Pt-for-Ta substitution in amorphous TaB2, mean of the per-site values / RPBE on r²SCAN geometries (remark: not checked against measurements; a learned potential made the glass; some hops differ from the host atom's; only 2 sites gave a value; sites were chosen for an easy hop of the host's atom) / binding energy of the solute–V_Ta pair at neighbouring sites (positive = bound) 0.19 eV / vacancy-mechanism activation energy referenced to Ta self-diffusion, ΔEm − Eb with Eb positive for attraction -1.76 eV
clean TiN(100) slab, surface Ti atom (bonded to 5 N, and to O of the adsorbate; 0.1 Å below the adsorbate-free surface's top heavy atom; one of 3 alike) beside intact adsorbed Si(nPr)(OMe)3, adsorbed at a surface density of 0.56 × 10¹⁴ per cm² / PBEsol ΔSCF on r²SCAN+rVV10 geometries (remark: its lab check passed, but had no case like this) / XPS chemical shift of Ti 2p3/2 from the substrate component 0.13 eV
bare β-Ga2O3(010), etch step *OH + *OH → *O + H2O(g) (H2O forming from OH and a neighbouring OH; once the site has reacted with 2 HCl), 1.37 nm² cell / HSE06-D3(BJ)//r²SCAN+rVV10 (remark: the saddle covers only a later part of the step; the surface is metastable, as it has a lower form) / computed band gap of the thin slab at the transition state, including surface states 3.11 eV
decomposition of chemisorbed or physisorbed Hf(NH2)F2 to surface-bound Hf(NH2)F and F on Hf/N-terminated HfN(100) / r²SCAN+rVV10//rev-vdW-DF2 (remark: the same calculation in rev-vdW-DF2 missed its lab check) / Ea from the adsorbed reactant 0.94 eV
clean Ir(111), ordered monolayer of the phosphonic acid C11H23O3P (R-PO(OH)2 → RPO3H* + ½ H2, R = undec-10-enyl), coverage 5.24 molecules nm⁻², 1 per surface cell / rev-vdW-DF2 (remark: this kind of calculation missed its lab check) / z_max(molecules) − z_max(uncoated surface), excluding H atoms 16.2 Å
ordered Hf0.5Zr0.5O2 in Pc, #7, Al_Hf–Sc_Hf center, polar o-phase, (001) planes stacked Hf/Zr/Hf/Zr, q = -1, spin state S = 1/2, local symmetry ~C1 / PBEsol on HSE06 geometries (remark: this charge is never the stable one) / summed spin population Σρ(Al) -0.01 electrons / summed spin population Σρ(Hf) 0.00 electrons / summed spin population Σρ(O) 1.02 electrons / summed spin population Σρ(Sc) 0.00 electrons / summed spin population Σρ(Zr) -0.01 electrons
wurtzite gallium nitride, S_N–H_i center, total magnetic moment 1 μB for q = +1 and 0 μB for q = 0, metastable configuration at q = +1 / DD-r²SCAN (remark: one charge is never the lowest (negative U); the pair isn't bound at some charges) / trap level Et − Ev (1+/0) 1.50 eV / trap depth Ec − Et (1+/0) 2.19 eV
hydroxylated monoclinic HfO2(-111) surface (2.3 terminal OH/nm², 2.3 bridging OH/nm²), surface O atom (bonded to 3 Hf, and to Zn of the adsorbate; 1.4 Å below the adsorbate-free surface's top heavy atom) beside intact adsorbed ZnMe2, adsorbed at a surface density of 0.76 × 10¹⁴ per cm² / r²SCAN ΔSCF on r²SCAN+rVV10 geometries (remark: its lab check passed, but had no case like this) / O 1s core ionization energy (relative to the vacuum level of the surface with no adsorbate, calibrated using one experimental peak) 534.95 eV / XPS chemical shift of O 1s from the substrate component -0.26 eV / O 1s initial-state shift vs. the substrate line -0.24 eV / O 1s core-level shift from the substrate line (final-state part only) -0.02 eV
hydroxylated rutile SnO2(110), with 4.7 terminal OH and 4.7 bridging OH per nm², In atom (in C2H6In; bonded to 2 C, and to 2 O of the surface) of the adsorbed product of the step O-H* + InMe3 → O-InMe2* + CH4, coverage 0.78 per nm² / r²SCAN on r²SCAN+rVV10 geometries (remark: the product may have lower forms) / Bader effective charge of indium in the ground state 1.42 e / Q_Bader of In (final state, incl. core-hole charge) 1.82 e / ΔN_Bader of the adsorbate (core-hole state minus ground state, overestimates charge transfer) 0.22
atomic I adsorbed on Rh(111) precovered with 1.9 (MeCp) per nm², 1.57 nm² cell / r²SCAN+rVV10//rev-vdW-DF2 (remark: the same calculation in rev-vdW-DF2 missed its lab check on clean surfaces; the slab's lower magnetic state isn't used) / surface binding energy of the adsorbate, Eb (negative if bound) -3.55 eV
the reaction Ti(C6H6)2* → Ti(C6H6)* + C6H6* on Si-terminated C54-TiSi2(111) precovered with 13.2 H per nm², 1.82 nm² cell / harmonic transition-state theory on r²SCAN+rVV10//rev-vdW-DF2 (remark: the same calculation in rev-vdW-DF2 missed its lab check on clean surfaces' barriers; the layer has a lower arrangement that the search missed; the surface itself rearranges; counts from the reactant's rearranged layer; the search may have missed a lower arrangement of the layer; may include a further rebuilding of the surface; any barrier to entering the layer is left out; DFT didn't follow the whole path; the saddle is mainly another motion than the bond's breaking; may be too fast, as any rise to the separated fragments isn't counted) / base-10 logarithm of the reaction probability per incident gas molecule at 300 °C, if not blocked by the layer -5.0
α-cristobalite SiO2(101) with 4.9 single silanols per nm², Co atom (in CHCoO2; bonded to 2 O and C, and to 2 O of the surface) of the adsorbed product of the step O-Co(C5H5)* + HCOOH → O-Co(O2CH)* + CpH (earlier: CoCp2 binds at O-H and loses Cp as CpH), coverage 0.61 per nm² / PBEsol ΔSCF on r²SCAN+rVV10 geometries (remark: its lab check passed, but had no case like this; its calibration, in a metal, may not carry over; the product may have lower forms; less sure, as electrons probably drifted into a level that the hole pulls down; about the mean of a spin-split line; functionals disagree widely; less sure for a transition metal in a compound) / Co 2p3/2 core ionization energy (relative to the vacuum level of the surface with no adsorbate, calibrated using one experimental peak) 786.88 eV
silicon-I, Pt_Si–Se_Si center, charge 0, spin 1, about C3v symmetry, nucleus: Si with 4 Si at 2.36 Å, 5.94 Å from the atom with the most spin, mean of 6 alike / PBEsol on HSE06 geometries (remark: the ground state is unsure; a mean over unlike nuclei or directions; not a gapped ground state in this method; sensitive to the k-mesh; rough, as it's sensitive to the k-mesh; the isotropic part lacks core polarization) / ²⁹Si isotropic hf coupling (Axx + Ayy + Azz)/3 -11.8 MHz / ²⁹Si anisotropic hyperfine parameter b (with A∥ = a + 2b) -1.03 MHz
amorphous Al2O3 film on bixbyite-phase In2O3(001), O vacancy (charge 0; 1.9 Å into the amorphous Al2O3 from the interface; nearest its centre are Al at 1.5 Å, Al at 1.8 Å and O at 2.2 Å) in a stack / PBEsol on HSE06 geometries (remark: atoms' shifts narrowly missed their lab check; one small model of the interface) / defect-induced Al 2p BE shift in the initial-state approximation (one atom, 1.5 Å from the defect center) 0.00 eV / defect-induced Al 2p BE shift in the initial-state approximation (one atom, 1.8 Å from the defect center) -0.04 eV / defect-induced O 1s BE shift in the initial-state approximation (one atom, 2.2 Å from the defect center) 0.24 eV / average initial-state O 1s BE shift due to the defect for 2 atoms 2.7 Å from its center 0.07 eV / defect-induced Al 2p BE shift in the initial-state approximation (one atom, 2.8 Å from the defect center) 0.26 eV / defect-induced initial-state O 1s binding-energy shift averaged over 2 atoms 2.8 Å from the defect center (lower-valued of 2 site types at that distance) 0.04 eV
gallium zinc oxide (amorphous, 1 Ga per 5 Zn), Ga atom (neighbours O at 1.76, 1.78 and 1.80 Å; nearest metal Zn at 3.00 Å; 2.09 Å from the defect) at an O vacancy (charge +2; the missing O was bonded to 2 Ga and 1 Zn; nearest metals Ga at 2.1 Å, Zn at 2.6 Å, Zn at 3.0 Å, Ga at 3.3 Å and Zn at 3.4 Å) / r2SCAN (remark: such values missed their lab check; a learned potential made the glass) / nuclear quadrupole coupling constant C_Q of ⁷¹Ga 64.9 MHz / electric field gradient asymmetry parameter 0.27
corundum (alumina), C_O–Ca_Al center, q = -1, S = 1, approximate C1 symmetry / PBEsol on HSE06 geometries (remark: such values missed their lab check; not corrected for spin contamination; values under 150 MHz may be the supercell's) / axial ZFS DSS from the spin-spin interaction alone 19552 MHz / magnitude of the zero-field splitting parameter E (spin-spin contribution only) 91 MHz
B4 zinc oxide, Re_Zn, total magnetic moment 2 μB for q = +3 and 3 μB for q = +2 / r2SCAN (remark: from an extrapolated curve; such values missed their lab check) / ΔE_rel at q = +2, initial geometry q = +3 0.92 eV / Huang–Rhys factor S for relaxation in charge state +2 from the geometry of charge state +3 39
amorphous multicomponent oxide with In, Ga and Zn cations in a mole ratio of 2:1:3, H atom (of a hydroxyl; nearest O at 0.971 and 2.17 Å; its O has Zn at 1.94 Å (which has 4 O), Zn at 2.08 Å (4 O)) at an O vacancy holding two H (charge +2; as one H on metal and a hydroxyl; the missing O was bonded to 4 In; nearest metals In at 2.2 Å, In at 2.2 Å, In at 2.5 Å, Zn at 3.0 Å and In at 3.1 Å) / r2SCAN (remark: such values missed their lab check, which had only other elements; a learned potential made the glass; includes a lasting rearrangement of the glass) / C_Q (e²qQ/h) of ²H 0.282 MHz / electric field gradient asymmetry parameter 0.04
MoPt2-type WPt2 / LAK (remark: not checked against measurements) / areal ballistic conductance for transport normal to the (111) plane 1.02 ×10¹⁵ S/m² / orientation-averaged ballistic conductance per unit area 0.831 ×10¹⁵ S/m²
molybdenum in Im-3m, #229, ordered alloy formed by replacing 1 out of every 16 Mo atoms with Ag, neutral Mo15Ag supercell, space group Pm-3m, uniaxial tension along [100], transverse stresses relaxed / r2SCAN / E_strain at tensile strain ε = 1% 1.5 meV atom⁻¹ / E_strain at tensile strain ε = 2.5% 9.4 meV atom⁻¹ / E_strain at tensile strain ε = 5% 35.3 meV atom⁻¹ / E_strain at tensile strain ε = 7.5% 74.2 meV atom⁻¹ / E_strain at tensile strain ε = 10% 122.6 meV atom⁻¹ / E_strain at tensile strain ε = 11.2% 148.8 meV atom⁻¹
amorphous In-Ga oxide (In:Ga = 1:5), In atom (bonded to 6 O; 3.65 Å from the defect) at interstitial H (charge -1; as a hydroxyl; nearest metals Ga at 2.3 Å, Ga at 2.8 Å, Ga at 2.8 Å, Ga at 2.8 Å and Ga at 3.2 Å) / r2SCAN (remark: such values missed their lab check, which had only other elements; a learned potential made the glass; the structure isn't a minimum in HSE06; metals trap two of the electrons, and in HSE06 such forms are almost never as stable as charge +1) / ¹¹⁵In quadrupole coupling C_Q (eQV_zz/h) 156 MHz / electric field gradient asymmetry parameter 0.52
ZB gallium arsenide, Ga_As–H_i center, ground-state structure at each charge state q / r2SCAN / lowest diagonal component of the elastic dipole tensor in its principal axes, for charge state -1 and a Fermi level at the valence band edge (positive if it swells the crystal) 4.2 eV / middle principal elastic dipole moment at charge -1, Fermi level at VBM (sign convention: positive expands the crystal) 5.3 eV / maximum principal elastic dipole, charge -1, EF − E_VBM = 0 (positive for expansion) 5.4 eV
the reaction Ni(CH2CHCH2)2* → Ni(CH2CHCH2)(CH2CHCH)* + H* on Ni/Si-terminated NiSi(111) precovered with 5.2 CH3 per nm², 1.16 nm² cell / RPBE//rev-vdW-DF2 (remark: the surface itself rearranges; the layer rearranges into a higher form than its reference, and a lower one may exist; it binds differently on the clean surface) / ΔΔE_TS (covered − clean, each vs. gas phase) 4.00 eV
CaSi2 in R-3m, interstitial Cl next to a vacancy of Ca / PBEsol + defect scattering theory (remark: not checked against measurements) / direction-averaged residual resistivity per atomic percent in the dilute limit 56.1 μΩ cm per at.%